Calculated properties

r2SCAN meta-GGA gives the bcc Mo Σ11 (113)[1-10] symmetric tilt grain boundary containing Mg (energetically preferred site, 0.99 nm² of boundary area per solute atom) a d_min(Mg-Mo) at the Mg solute of 2.80 Å, a Mg solute charge from Bader analysis of 1.57 e and a V_Vor(Mg solute) of 20.6 Å³.